CCSD(T)//ωB97X-D3(BJ) run on gas-phase dissociative ionization e⁻ + c-C4H6F2 → C4H5F2⁺ (SMILES FC1(F)[CH]CC1) (rearranged) + H + 2 e⁻, parent molecule: 1,1-difluorocyclobutane finished: E_th (thermochemical, 0 K) = 11.49 eV
PBE0-D3(BJ)//ωB97X-D3(BJ) run on dissociative ionization of gaseous Ta(CF3)F4 by electron impact to give TaF4 + CF3⁺ + 2 e⁻ (remark: not checked against measurements) finished: E_th (thermochemical, 0 K) = 11.63 eV
B2GP-PLYP-D3(BJ)//ωB97X-D3(BJ) run on gas-phase dissociative ionization e⁻ + Al(hfac) → Al + hfac⁺ (rearranged) + 2 e⁻, hfac: hexafluoroacetylacetonato (remark: not checked against measurements) finished: E_th (thermochemical, 0 K) = 15.39 eV
r2SCAN-D4//ωB97X-D3(BJ) run on the gas-phase dissociative ionization e⁻ + Cu(acac)(N2) → Cu(acac)⁺ + N2 + 2 e⁻, acac: acetylacetonato (remark: not checked against measurements; the double hybrid and the other functionals disagree) finished: E_th (thermochemical, 0 K) = 8.42 eV
B2GP-PLYP-D3(BJ)//ωB97X-D3(BJ) run on dissociative electron ionisation of an isolated GeOI molecule giving neutral GeI, O⁺ and 2 outgoing electrons (remark: not checked against measurements) finished: E_th (thermochemical, 0 K) = 17.71 eV
PBE0-D3(BJ)//ωB97X-D3(BJ) run on dissociative electron ionisation of an isolated CHF2CHF molecule giving neutral CHF2CH, F⁺ and 2 outgoing electrons, parent molecule: 1,2,2-trifluoroethyl radical (remark: not checked against measurements) finished: E_th (thermochemical, 0 K) = 22.58 eV
r2SCAN-D4//ωB97X-D3(BJ) run on gas-phase ion-pair process e⁻ + AlH2(NCO) → AlH2⁺ + NCO⁻ + e⁻ (remark: not checked against measurements) finished: E_th (thermochemical, 0 K) = 9.09 eV
ωB97M-V//ωB97X-D3(BJ) run on dissociative electron attachment to gas-phase TiClBr3 yielding Br⁻ and TiClBr2 (remark: not checked against measurements; unsure, as CCSD(T) disagrees) finished: E_th (thermochemical, 0 K) = -0.39 eV
B2GP-PLYP-D3(BJ)//ωB97X-D3(BJ) run on dissociative electron capture by SiF(OH)3 in the gas phase giving SiF(OH)2 + OH⁻ (remark: not checked against measurements) finished: E_th (thermochemical, 0 K) = 4.09 eV
PBE0-D3(BJ)//ωB97X-D3(BJ) run on dissociative electron ionisation of an isolated SnF2Br2 molecule giving neutral SnFBr2, F⁺ and 2 outgoing electrons (remark: not checked against measurements) finished: E_th (thermochemical, 0 K) = 21.81 eV
ωB97M-V//ωB97X-D3(BJ) run on reaction CF3CHFCHF2(g) + e⁻ → CHF2CHCF3⁻(g) + F(g), parent molecule: 1,1,1,2,3,3-hexafluoropropane (remark: not checked against measurements) finished: E_th (thermochemical, 0 K) = 2.26 eV
r2SCAN-D4//ωB97X-D3(BJ) run on dissociative ionization of gaseous Fe(CO)4(NH3) by electron impact to give Fe(CO)3(NH3) + CO⁺ + 2 e⁻ (remark: not checked against measurements; the double hybrid and the other functionals disagree) finished: E_th (thermochemical, 0 K) = 15.30 eV
B2GP-PLYP-D3(BJ)//ωB97X-D3(BJ) run on gas-phase dissociative ionization e⁻ + Mo(EtCp)2H2 → Mo(EtCp)2H + H⁺ + 2 e⁻ (remark: not checked against measurements) finished: E_th (thermochemical, 0 K) = 16.47 eV
PBE0-D3(BJ)//ωB97X-D3(BJ) run on the gas-phase dissociative ionization e⁻ + ZrH2Cl → ZrH2 + Cl⁺ + 2 e⁻ (remark: not checked against measurements; a structure keeps a stray imaginary mode) finished: E_th (thermochemical, 0 K) = 18.22 eV
ωB97M-V//ωB97X-D3(BJ) run on gas-phase dissociative electron attachment e⁻ + SiCl3(NHtBu) → SiCl3 + NHtBu⁻ (remark: not checked against measurements) finished: E_th (thermochemical, 0 K) = 3.82 eV
r2SCAN-D4//ωB97X-D3(BJ) run on dissociative electron attachment to gas-phase CH2F2 yielding H⁻ and CHF2 (remark: not checked against measurements) finished: E_th (thermochemical, 0 K) = 3.38 eV